Calculated properties

La3CuAg2 in P4/mmm; r2SCAN; EFG Vzz (Cu) 0.35 ×10²¹ V/m²; (Vxx − Vyy)/Vzz at the Cu site 0.00; unsigned quadrupole coupling constant (QCC) of Cu 1.87 MHz; highest pure quadrupole resonance frequency of copper 0.933 MHz; EFG Vzz (Ag) -0.38 ×10²¹ V/m²; (Vxx − Vyy)/Vzz at the Ag site 0.00
YPd2Sn4 in Pnma; r2SCAN; formation energy per atom -0.5 eV atom⁻¹
tetragonal Y5Mg4Hf intermetallic in P4/mmm, #123; r2SCAN; saturation magnetisation μ_0M_s 0.031 T; spin polarization ratio at the Fermi level 14 %
orthorhombic La3Ru2Sn2 intermetallic in Immm, #71; r2SCAN; ⟨ε2^inter⟩ (800–2500 nm) 30